First-principles data

r2SCAN gives Zr$_{2}$NbN$_{3}$ (P$\bar{6}$) a near-Fermi-level density of states (DOS, window half-width ≈ 0.2 eV) of 0.603 states/eV per atom.
PBE predicts that LaBiAl$_{2}$O$_{6}$ (R32) has a m$_{h}$* (harmonic average over directions) of 1.874 m_0.
PBEsol0 predicts that CuAsCl$_{4}$ (C2/m) has a calculated minimum direct band gap of 2.437 eV.
PBE gives Zr$_{2}$CoNiIn (Cmmm) a near-Fermi-level density of states (DOS, window half-width ≈ 0.2 eV) of 0.706 states/eV per atom.
PET-MAD-S 1.6 (machine-learned potential) predicts that Sn$_{2}$Ge$_{5}$Si (P3m1) has a heat of formation of 0.08 eV per atom.
revPBE gives Ca$_{3}$Ce$_{3}$Sn$_{2}$ (Pmmm) a total magnetic moment per atom of 0.50 Bohr magnetons per atom.
r2SCAN+rVV10 gives Co9PtNi2 (P4/mmm) a total magnetic moment per atom of 1.54 Bohr magnetons per atom.
SevenNet-0 (machine-learned potential) predicts that Pb$_{2}$SnTiO$_{6}$ (P4mm) has a heat of formation of -1.89 eV per atom.